DFT results

## TaSi2C3 [Cm], Hf substituting for Ta (site 2 of 2), 1 in 6
OFR2 results
remark: doubtful: it includes the strain energy of another functional's geometry
substitution energy: -0.8 eV

## H2O10U3 [P-1, no. 2], P at the O position (site 5 of 5), 1 of 20 replaced
HSE06 results
remark: doubtful: it includes the strain energy of another functional's geometry
substitution energy: 6.5 eV